Calculated properties

Task: estimate the PBEsol result for RhCo5 in C2/m.
Answer: DOS within ~0.2 eV of EF 1.293 states/eV per atom, spin polarisation near the Fermi level -48.07 % and max. atomic spin moment ms 1.719 μB

Q: What does TM give for copper(II) sulfide in F-43m?
A: The DOS within ~0.2 eV of EF is 0.816 states/eV per atom and the average vF is 4.947 10⁵ m/s.

Task: estimate the LDA result for SbInPAs in R3m (at 4 GPa).
Answer: DOS within ~0.2 eV of EF 0.245 states/eV per atom and average vF 5.484 10⁵ m/s

Task: estimate the PBEsol result for Pt6HfCr in P4/mmm.
Answer: DOS within ~0.2 eV of EF 0.981 states/eV per atom, spin polarisation near the Fermi level 56.89 % and max. atomic spin moment ms 2.754 μB

Q: What does HSEsol give for BiInAu3 in P3m1 (+3% (0001) biaxial strain)?
A: The DOS within ~0.2 eV of EF is 0.265 states/eV per atom.

Task: estimate the LDA result for gamma-SnCu3 in Fm-3m (at 12 GPa).
Answer: DOS within ~0.2 eV of EF 0.199 states/eV per atom and average vF 12.86 10⁵ m/s

Q: What does WC give for W3Ta in Immm (+3% (100) biaxial strain)?
A: The DOS within ~0.2 eV of EF is 0.416 states/eV per atom and the average vF is 7.200 10⁵ m/s.

Q: What does r2SCAN+D3(BJ) give for Ru2La3Ge3 in C2/m?
A: The DOS within ~0.2 eV of EF is 0.492 states/eV per atom.